Computed values

At the MACE-MPA-0 (machine-learned potential) level, PbGaAlS4 (P4/nbm) shows an E<sub>f</sub> of -0.80 eV/atom.

At the DFT (PBEsol) level, orthorhombic Mo<sub>5</sub>Pt<sub>3</sub> (Cmmm) shows a lowest ω<sub>opt</sub>(Γ) (< 0 if imaginary) of 95.33 cm⁻¹, an electron-phonon coupling constant λ of 0.538 and an electronic MFP λ<sub>e</sub> (T = 300 K) of 4.928 nm.

According to r2SCAN meta-GGA, Lu2HfN3 (P-3m1) (on the lattice of Y2HfN3) has an avg. NN distance r<sub>NN</sub> of 2.348 Å and an average of the 6 shortest interatomic distances from the Lu site of 2.409 Å.

At the r2SCAN meta-GGA level, rhombohedral NiSnF<sub>6</sub> (R-3) (-3% uniaxial strain along [0001], other dimensions held) shows a net magnetic moment μ of 0.25 μB per atom.

According to PET-OMAD-S (machine-learned potential), tetragonal Sc<sub>2</sub>Zn (I4/mmm) has an atomic volume of 20.1 Å^3/atom.

At the r2SCAN meta-GGA level, monoclinic AgCuN<sub>2</sub> (C2/m) (remark: without LO-TO splitting) shows a maximum zone-center phonon frequency (no LO-TO splitting) of 574 cm⁻¹.

At the r2SCAN meta-GGA level, monoclinic AlIn<sub>3</sub>NP<sub>3</sub> (Cm) shows a shortest P nearest-neighbour distance of 2.379 Å and a maximum first-shell P–neighbour separation r<sub>max</sub> of 2.574 Å.

According to DFT (PBEsol), Ag2Zn2TeO6 (C2/m) (at 8 GPa) has a unit-cell edge length a of 5.205 Å, a unit-cell parameter b of 8.992 Å, a length of lattice vector c of 5.805 Å, a theoretical density of 7.030 g/cm^3, an avg. NN distance r<sub>NN</sub> of 2.002 Å and a shortest Ag nearest-neighbour distance of 2.155 Å.